Simulation summary

1. amorphous Al0.8Sc0.2O1.09N0.27 on GaN: r2SCAN with hybrid band edges (remark: a learned potential made the glass) valence band offset (barrier for holes) 0.689 eV
2. W3Mo electrode on a-HfO2: r2SCAN with HSE06 band edges (remark: a learned potential made the glass; doubtful) barrier height Φ_Bp 4.046 eV
3. a-Dy0.8Al0.2O1.5–GaN interface: r2SCAN with hybrid band edges (remark: a learned potential made the glass; 4f levels left out) valence band offset (barrier for holes) 1.329 eV
4. crystalline W3MoN4 on amorphous ZrO2 with 2 O/nm² between them: r2SCAN with HSE06 band edges (remark: a learned potential made the glass; doubtful) barrier height Φ_Bp 3.857 eV
5. crystalline NbN on amorphous HfO2 with 2 O/nm² between them: r2SCAN with HSE06 band edges (remark: a learned potential made the glass; doubtful) barrier height Φ_Bp 3.449 eV
6. largely disordered Zn3Hf on amorphous HfO2 with 4.5 O/nm² between them: r2SCAN with HSE06 band edges (remark: a learned potential made the glass; doubtful) barrier height Φ_Bp 4.028 eV
7. a-Ga0.6Si0.4O1.46N0.16–4H-SiC interface: r2SCAN with hybrid band edges (remark: a learned potential made the glass) valence band offset (barrier for holes) 2.22 eV
8. crystalline W electrode on a-HfO2: r2SCAN with HSE06 band edges (remark: a learned potential made the glass; doubtful) barrier height Φ_Bp 3.988 eV
9. a-Zr0.9Sn0.1O2–4H-SiC interface: r2SCAN with hybrid band edges (remark: a learned potential made the glass) valence band offset (barrier for holes) 1.714 eV
10. W3Nb electrode on a-HfO2: r2SCAN with HSE06 band edges (remark: a learned potential made the glass; doubtful) barrier height Φ_Bp 4.094 eV
11. crystalline Ir3Be electrode on a-Al2O3: r2SCAN with HSE06 band edges (remark: a learned potential made the glass; doubtful) barrier height Φ_Bp 3.667 eV
12. crystalline Ir electrode on a-HfO2, with 7 O/nm² at the interface: r2SCAN with HSE06 band edges (remark: a learned potential made the glass; doubtful) barrier height Φ_Bp 1.743 eV
13. crystalline TiZrN2 electrode on a-HfO2, with 2 O/nm² at the interface: r2SCAN with HSE06 band edges (remark: a learned potential made the glass; doubtful) barrier height Φ_Bp 3.867 eV
14. crystalline Ta3Zn on amorphous ZrO2: r2SCAN with HSE06 band edges (remark: a learned potential made the glass; doubtful) barrier height Φ_Bp 4.092 eV
15. crystalline HfLu electrode on a-ZrO2: r2SCAN with HSE06 band edges (remark: a learned potential made the glass; doubtful) barrier height Φ_Bp 4.296 eV
16. largely disordered Hf3Ca electrode on a-HfO2, with 4.5 O/nm² at the interface: r2SCAN with HSE06 band edges (remark: a learned potential made the glass; doubtful) barrier height Φ_Bp 4.575 eV
17. largely disordered Pt3La electrode on a-ZrO2, with 4.5 O/nm² at the interface: r2SCAN with HSE06 band edges (remark: a learned potential made the glass; doubtful) barrier height Φ_Bp 3.387 eV
18. Bi4Ge3O12(110) contacted by Ir(110): r2SCAN+rVV10 with HSE06 band edges (remark: this method failed a lab check: a barrier's change between two metals on one substrate) barrier height Φ_Bp 2.32 eV
19. crystalline Au3Mo electrode on a-HfO2, with 2 O/nm² at the interface: r2SCAN with HSE06 band edges (remark: a learned potential made the glass; doubtful) barrier height Φ_Bp 2.711 eV
20. Os3Ru on amorphous HfO2: r2SCAN with HSE06 band edges (remark: a learned potential made the glass; doubtful) barrier height Φ_Bp 3.437 eV
21. crystalline Nb3HfN4 electrode on a-HfO2, with 2 O/nm² at the interface: r2SCAN with HSE06 band edges (remark: a learned potential made the glass; doubtful) barrier height Φ_Bp 3.617 eV
22. largely disordered Sr electrode on a-Al2O3, with 2 O/nm² at the interface: r2SCAN with HSE06 band edges (remark: a learned potential made the glass; doubtful) barrier height Φ_Bp 5.316 eV
23. crystalline MoNbC2 electrode on a-ZrO2, with 4.5 O/nm² at the interface: r2SCAN with HSE06 band edges (remark: a learned potential made the glass; doubtful) barrier height Φ_Bp 3.96 eV
24. crystalline ZrC electrode on a-Al2O3, with 7 O/nm² at the interface: r2SCAN with HSE06 band edges (remark: a learned potential made the glass; doubtful) barrier height Φ_Bp 4.277 eV